crystal & system & theory & remark & result \\
\hline
Ru(acac)2(CO)2 adsorbed on Ru(0001) precovered with 1.3 acac per nm² & 1.59 nm² cell, acac: acetylacetonate & rev-vdW-DF2 & - & adsorbate net charge from Bader charge analysis -1.43 e; adsorption-induced work function change -0.66 eV; wavenumber of the stiffest harmonic adsorbate mode 3116 1/cm \\
BH3 on Cl-precovered Mo(110) (5.3 Cl/nm²) & surface cell area 1.12 nm² & rev-vdW-DF2 & - & adsorbate net charge from Bader charge analysis -0.70 e; adsorption-induced work function change 0.02 eV; wavenumber of the stiffest harmonic adsorbate mode 2071 1/cm \\
SiI(ads) on the mixed Sc–Si termination of ScSi(010) (unit cell edges c < a < b) & - & rev-vdW-DF2 & the program warned about an electronic state; some starts fell apart, so it may be short-lived & adsorbate net charge from Bader charge analysis -1.08 e; change in work function due to adsorption of one adsorbate per 1.16 nm² 0.69 eV; wavenumber of the stiffest harmonic adsorbate mode 295 1/cm \\
Rh(CH2CHCHCH2) adsorbed on Rh(111) & - & rev-vdW-DF2 & - & adsorbate net charge from Bader charge analysis 0.02 e; change in work function due to adsorption of one adsorbate per 1.01 nm² -0.86 eV; wavenumber of the stiffest harmonic adsorbate mode 3083 1/cm \\
CHNHC adsorbate on Ir(111) & - & rev-vdW-DF2 & - & adsorbate net charge from Bader charge analysis -0.19 e; change in work function due to adsorption of one adsorbate per 1.03 nm² -1.19 eV; wavenumber of the stiffest harmonic adsorbate mode 3399 1/cm \\
acetone adsorbed on α-quartz SiO2(0001) with 9.7 geminal silanols per nm² & coverage 0.70 per nm², intact & r²SCAN+rVV10 & - & Q_Bader(adsorbate), net 0.05 e; VL shift upon adsorption -0.63 eV \\
CO2 adsorbed on β-Si3N4(0001) with 6.0 NH2 and 6.0 NH per nm² & coverage 0.67 per nm², intact & r²SCAN+rVV10 & - & Q_Bader(adsorbate), net -0.03 e; VL shift upon adsorption 0.09 eV \\
AlMe3 adsorbed on bare CoSi2(111), ending in a Si-Co-Si trilayer & coverage 0.91 per nm², intact & r²SCAN+rVV10 & at best metastable, as a reacted form is lower in r2SCAN+rVV10 & Q_Bader(adsorbate), net 0.31 e; work function change upon adsorption -0.41 eV \\
BC adsorbate on the aluminum-terminated (001) face of θ-CuAl2 & - & rev-vdW-DF2 & - & adsorbate net charge from Bader charge analysis -2.59 e; change in work function due to adsorption of one adsorbate per 1.46 nm² 0.17 eV; wavenumber of the stiffest harmonic adsorbate mode 1356 1/cm \\
adsorbed MoO2Cl2 on amorphous HfO2 at an OH coverage of 6.7 groups per nm² & adsorbed as the whole molecule, 0.84 per square nanometre & r²SCAN+rVV10 & one small patch, and a learned potential made the glass & Q_Bader(adsorbate), net -0.22 e; VL shift upon adsorption 0.81 eV \\
Si2Cl6 adsorption on Si(100)-2×1 with a single H on each atom of every dimer & adsorbed as the whole molecule, 0.85 per square nanometre & r²SCAN+rVV10 & - & Q_Bader(adsorbate), net -0.03 e; VL shift upon adsorption 0.05 eV \\
SiI on Ni-terminated δ-Ni2Si(100), axes b < a < c & - & rev-vdW-DF2 & a bond is so stretched that an adsorbate may be little more than its pieces & adsorbate net charge from Bader charge analysis 0.27 e; change in work function due to adsorption of one adsorbate per 1.05 nm² -0.01 eV; wavenumber of the stiffest harmonic adsorbate mode 323 1/cm \\